Calculated properties

Calculations on an O atom (neighbours Ga at 1.85 Å (which has 4 O), Zn at 1.91 Å (4 O), Zn at 1.98 Å (4 O), Zn at 2.40 Å (4 O)) in a-GaZnO (Ga:Zn = 1:5) (pristine structure from quench run 5, 1 eV line broadening, absolute energy scale set by the measured peak of ZnO) with r2SCAN with half a core hole (remark: not checked against measurements; a learned potential made the glass) yield a peak cross-section of the O K-edge absorption (1st of 4 peaks) of 1.13 Mb, a peak cross-section of the O K-edge absorption (2nd of 4 peaks) of 0.93 Mb, a peak cross-section of the O K-edge absorption (3rd of 4 peaks) of 0.70 Mb and a peak cross-section of the O K-edge absorption (4th of 4 peaks) of 0.49 Mb.
With r2SCAN with a full core hole, we obtain for an O atom (neighbours Ga at 1.82 Å (which has 4 O), Zn at 1.90 Å (4 O), Zn at 1.94 Å (4 O)) in a-InGaZnO₄ (cooling rate 3 K/ps) (pristine structure from quench run 7, 1 eV line broadening, absolute energy scale set by the measured peak of ZnO) (remark: not checked against measurements; a learned potential made the glass) a peak cross-section of the O K-edge absorption (1st of 2 peaks) of 1.16 Mb and a peak cross-section of the O K-edge absorption (2nd of 2 peaks) of 0.55 Mb.
Calculations on an O atom (neighbours Ga at 1.86 Å (which has 4 O), Ga at 1.88 Å (4 O), Ga at 1.89 Å (5 O)) in amorphous mixed oxide of indium, gallium and zinc in the atomic proportions 1:4:1 (pristine structure from quench run 4, 1 eV line broadening, absolute energy scale set by the measured peak of ZnO) with r2SCAN with half a core hole (remark: not checked against measurements; a learned potential made the glass) yield a peak cross-section of the O K-edge absorption (the only peak) of 1.27 Mb.
Calculations on an O atom (of a hydroxyl; neighbours Ga at 1.89 Å (which has 4 O), Ga at 1.89 Å (4 O); H at 0.973 Å; 0.97 Å from the defect) at interstitial H (charge +1; as a hydroxyl; nearest metals Ga at 2.4 Å, Ga at 2.4 Å, Ga at 2.8 Å, Ga at 3.0 Å and Ga at 3.1 Å) in amorphous Ga-Zn oxide (Ga:Zn = 5:1) (1 eV broadening, energy scale calibrated to ZnO's measured peak) with r2SCAN with half a core hole (remark: not checked against measurements; a learned potential made the glass) yield a peak cross-section of the O K-edge absorption (the only peak) of 1.68 Mb.